DFT results

* Cu12As4S13 [I-43m]: DFT (r2SCAN) μ0M 0.039 T, spin polarisation P(EF) -54 %